Simulation summary

Task: estimate the r2SCAN+rVV10 result for a freestanding (100)-oriented antipolar Pbca HfO2 thin film with a thickness of 6 cation layers (orientation given for a 10.0 × 5.2 × 5.0 Å bulk cell, excess oxygen bound as peroxide, 2 O per 26 Å² cell on each surface) (remark: not checked against measurements).
Answer: E_surf (mean of both faces, relative to the crystal and free O2 at 0 K) 2.42 J/m^2, excess energy over the bulk monoclinic (P21/c) polymorph and free O2 molecules at 0 K 686.3 meV per cation, energy of the parent bulk crystal relative to the bulk monoclinic (P21/c) phase 24.0 meV per cation, reaction energy per O added to the bare film as a peroxide from O2 (negative if favourable) 0.042 eV, vacuum-level difference ΔE_vac between the two sides (absolute value) 1.33 eV and Δ(E_vac − E_VBM) relative to the bare film (bulk VBM, mean of the two faces) 1.07 eV

Q: What does one-shot HSE06 on r2SCAN+rVV10 orbitals and geometries give for a free-standing (112) film of 8 cation layers cut from tetragonal (P42/nmc) ZrO2 (indexed on a 3.6 × 3.6 × 5.2 Å cell, with 4 H2O taken up on each face per 37 Å² cell) (remark: the same calculation in r2SCAN+rVV10 missed its lab check; it may have no barrier to the lower form; only metastable)?
A: The E_surf (mean of both faces, relative to the crystal and free H2O at 0 K) is -0.39 J/m^2 and the reaction energy per H2O taken up by the bare film (negative if exothermic) is -1.153 eV.

Task: estimate the LDA on r2SCAN+rVV10 geometries result for an unsupported 12-cation-layer Hf0.5Zr0.5O2 (101) slab cleaved from the centrosymmetric orthorhombic Pbcn phase (4.9 x 5.7 x 5.2 Å reference cell for hkl, interleaved Hf and Zr planes, uncovered surfaces) (remark: not checked against measurements).
Answer: E_surf (mean of both faces) 1.61 J/m^2, relative energy ΔE referenced to monoclinic P21/c bulk 537.8 meV per cation, energy of the parent bulk crystal relative to the bulk monoclinic (P21/c) phase 194.4 meV per cation and vacuum-level difference ΔE_vac between the two sides (absolute value) 0.06 eV

Task: estimate the LDA on r2SCAN+rVV10 geometries result for a free-standing rutile (P42/mnm) TiO2(110) slab with 4 cation layers (2×1 cell of area 38 Å², 2 O added to each side in a peroxo configuration) (remark: not checked against measurements).
Answer: E_surf (mean of both faces, relative to the crystal and free O2 at 0 K) 1.08 J/m^2, reaction energy per O added to the bare film as a peroxide from O2 (negative if favourable) 0.375 eV and vacuum-level difference ΔE_vac between the two sides (absolute value) 0.00 eV

Q: What does LDA on r2SCAN+rVV10 geometries give for a free-standing (0001) film of 5 cation layers cut from α (corundum, R-3c) Al2O3 (indexed on a 4.8 × 4.8 × 13.0 Å cell, bare) (remark: not checked against measurements)?
A: The E_surf (mean of both faces) is 2.03 J/m^2, the energy relative to the bulk α (corundum, R-3c) phase is 495.1 meV per cation and the vacuum-level difference ΔE_vac between the two sides (absolute value) is 0.01 eV.